DFT results

Task: estimate the GGA-PBEsol result for willemite-II Si3N4 [I-43d].
Answer: ΔE relative to P31c 83.42 meV atom⁻¹

Q: What does GGA-PBE give for Ge3N4 [I-43d, cubic] (remark: doubtful: it includes the strain energy of another functional's geometry)?
A: The ΔE relative to P31c is 63.65 meV atom⁻¹.

Task: estimate the r²SCAN result for Sn3N4 [P63, hexagonal] (remark: doubtful: it includes the strain energy of another functional's geometry).
Answer: ΔE relative to P31c -3.56 meV atom⁻¹